Computed values

V3B4 (Immm)
functional: EV93
computed energy band gap: 0.00 eV